Calculated properties

r2SCAN+rVV10 run on hydroxyl-terminated wurtzite ZnO(0001) with bridging OH at a surface density of 5.6 nm⁻², surface O atom (bonded to 2 Zn, and to Sn of the adsorbate; 0.2 Å above the adsorbate-free surface's top heavy atom) beside the adsorbed product of the step O-Sn(OMe)3* + H2O → O-Sn(OH)(OMe)2* + MeOH (earlier: Sn(OMe)4 monomer binds at O-H and loses OMe as MeOH), 0.92 nm⁻² coverage (remark: the slab has an unscreened polarization field; the product may have lower forms) finished: min. O-Zn bond distance = 1.99 Å, maximum bond distance r_max(O–Zn) = 2.19 Å, oxygen–tin bond distance to the adsorbate = 1.95 Å